Calculated properties

TaPdGe (P-62m)
functional: PBE
volume: 16.1 Å³/atom

orthorhombic Pb$_{2}$HfTiO$_{6}$ (#25)
functional: HSE06
computed smallest direct gap: 3.666 eV

rhombohedral EuSrAsI (#160)
functional: HSEsol
net magnetic moment: 1.75 μB/atom

tetragonal Fe$_{3}$Co$_{2}$Ni (#123)
functional: PET-OMat-S (machine-learned potential)
volume: 11.5 Å³/atom